the reaction SiH4* + Br* → SiH3* + HBr* on Si-terminated C54-TiSi2(111)
functional: rev-vdW-DF2
breaking Si-H bond distance at the TS: 2.28 angstrom
H-Br bond length in the transition state (forming bond): 1.60 angstrom
magnitude of the TS imaginary frequency with the slab atoms held fixed: 78 1/cm
net charge on the adsorbate at the saddle point (Bader partitioning): -0.33 e
ΔE_ZPE‡ for the forward reaction: -0.10 eV